First-principles data

ZrSi$_2$ [#63], substitutional indium on the zirconium site (In$_\text{Zr}$) / PBEsol on r2SCAN geometries (remark: not checked against measurements) / solution energy of In relative to bulk In and bulk Zr 5.19 eV
zinc-blende ZnSe [F-43m], Cl on Se's site next to Li on Zn's site, charge 0, C3v symmetry, atom: the defect's Li, with 1 Cl and 3 Se as neighbours / r2SCAN / largest eigenvalue of the on-site force-constant matrix (all other atoms held fixed) 3.35 eV/Å² / second-largest eigenvalue of the single-atom Hessian (all other atoms frozen) 3.33 eV/Å² / lowest eigenvalue of the single-atom Hessian (all other atoms frozen) 2.43 eV/Å²